Compound & Space group & Theory & Result \\
\hline
Ca2AgAu3Sn4 & P-4m2 & DFT-r2SCAN & Sn 5p PDOS per atom integrated over occupied states 3.2; tin 5p band centre (filled states only, Fermi level at zero) -3.02 eV \\
YNi2Ga3 & P6/mmm & DFT-r2SCAN & Ga 4p PDOS per atom integrated over occupied states 2.4; gallium 4p band centre (filled states only, Fermi level at zero) -3.62 eV \\